NaLi4NBr2(11-20) surface (R-3m), thickness t = 9.5 Å by HSE06 hybrid DFT -> surface formation energy 0.29 J/m²
ReSeTe, neutral tellurium-on-selenium antisite (site 2 of 2) in a sheet, 36-atom supercell by r2SCAN meta-GGA (remark: doubtful) -> CBM depth below vacuum 3.89 eV
Cr12FeRu2 (I4/m) by DFT (PBEsol) -> magnetic moment 0.11 μ_B/atom
TaReSi(10-10) surface (P-62m), thickness t = 5.9 Å by PET-OMat-S (machine-learned potential) -> surface formation energy 2.55 J/m²
Ga6P2As3Sb(010) surface (Cm), thickness t = 6.0 Å by r2SCAN meta-GGA -> ionisation energy 5.45 eV
Ag3Cu4(100) surface (I4/mmm), thickness t = 5.7 Å by r2SCAN meta-GGA -> nearest-neighbor distance averaged over all atoms 2.535 Å, minimum interatomic distance 2.384 Å
TiMo8 (I4/mmm), neutral titanium-on-molybdenum antisite (next to 6 Mo and 2 Ti), 27-atom supercell by HSE06 hybrid DFT -> N(E) within ~0.4 eV of E_F 0.457 states/eV per atom
Cs2OsO2Cl4 (I4/mmm), substitutional sulfur impurity at the chlorine site, 25% S-doped by r2SCAN meta-GGA -> calculated largest eigenvalue gap in the neighborhood of the Fermi level 0.916 eV, calculated HOMO-LUMO gap 0.916 eV
Fe2Al3Si (Fd-3m) by r²SCAN+rVV10 -> ΔH_f -0.25 eV/atom
pyrite-type MgTe2 (Pa-3), (110) surface, 9.9 Å film by r2SCAN meta-GGA -> CBM depth below vacuum 3.88 eV
Ni2AuCu (I-4m2), (100) surface, 3.7 Å film by DFT-LDA -> N(E) within ~0.2 eV of E_F 1.400 states/eV per atom, DOS spin polarization near E_F -61.52 %, largest local spin magnetic moment μ_spin 0.450 μ_B
FeCo2 (R3m), substitutional aluminum impurity at the cobalt site (16-fold site), 1/16 substitution by mBEEF -> N(E) within ~0.4 eV of E_F 0.676 states/eV per atom, DOS spin polarization near E_F -57.81 %, net spin magnetic moment per cell 47.62 μ_B, largest local spin magnetic moment μ_spin 3.021 μ_B